Simulation summary

* Co1 In3 Pd4 (space group P2/m, No. 10), +1.6% biaxial strain in the (001) plane, other dimensions held: HSE06 hybrid DFT magnetization M 0.00 Bohr magnetons per atom
* Al1 Ni5 (space group Cmmm, No. 65): DFT (PBEsol) magnetization M 0.20 Bohr magnetons per atom
* YFe2Al2 (space group I4/mmm): PBEsol+SOC magnetization M 0.50 Bohr magnetons per atom
* Fe5 Sn1 (space group Cmmm, No. 65), on the lattice of Fe5Ge: WC magnetization M 1.73 Bohr magnetons per atom
* PuIn2 (space group Cmmm), +2.25% biaxial strain in the (100) plane, other dimensions held: PBEsol+SOC (remark: not the ground state) magnetization M 0.00 Bohr magnetons per atom
* iron diboride (space group P6/mmm, No. 191), on the lattice of AlB2: AM05 magnetization M 0.91 Bohr magnetons per atom
* Cu1 Fe1 O4 Sr2 (space group C2/m, No. 12), at 4.5 GPa: r2SCAN+rVV10 magnetization M 0.00 Bohr magnetons per atom
* Ir4 Mn1 Sc1 (space group F-43m, No. 216): DFT (PBEsol) (remark: not the ground state) magnetization M 0.79 Bohr magnetons per atom
* UWB4 (space group Cmmm): OFR2 magnetization M 0.19 Bohr magnetons per atom
* Br5 Rb2 V1 (space group I4mm, No. 107), -2.4% uniaxial strain along [001]: r2SCAN meta-GGA magnetization M 0.25 Bohr magnetons per atom
* Ga5 Ni1 U1 (space group P4/mmm, No. 123): DFT (PBEsol) (remark: not the ground state; doubtful) magnetization M 0.12 Bohr magnetons per atom
* TiMnCrO6 (space group P312), +2.4% shear strain between [0001] and [1-100]: DFT (PBEsol) (remark: not the ground state) magnetization M 0.56 Bohr magnetons per atom
* CaCuO2 (space group Pmmn): revTPSS magnetization M 0.25 Bohr magnetons per atom
* Co4 In1 Sc5 (space group P4/mmm, No. 123): DFT-LDA magnetization M 0.00 Bohr magnetons per atom
* Fe4 Ga1 In1 N2 (space group P-6m2, No. 187): DFT (PBEsol) magnetization M 0.40 Bohr magnetons per atom
* C38-type manganese aluminum germanide, -0.75% biaxial strain in the (001) plane: DFT-LDA magnetization M 0.67 Bohr magnetons per atom; vs measured: unstrained MnAlGe (Cu2Sb type, P4/nmm): saturation moment per atom = 0.567 μB (spontaneous moment)